First-principles data

Ca2Pd3GaSi4 in P-4m2, #115 by DFT-r2SCAN => states at the Fermi level per eV per atom of its element (Ca 3d) 0.28, states at the Fermi level per eV per atom of its element (Pd 4d) 0.21, states at the Fermi level per eV per atom of its element (Ga 4s) 0.025, states at the Fermi level per eV per atom of its element (Ga 4p) 0.16, states at the Fermi level per eV per atom of its element (Si 3p) 0.41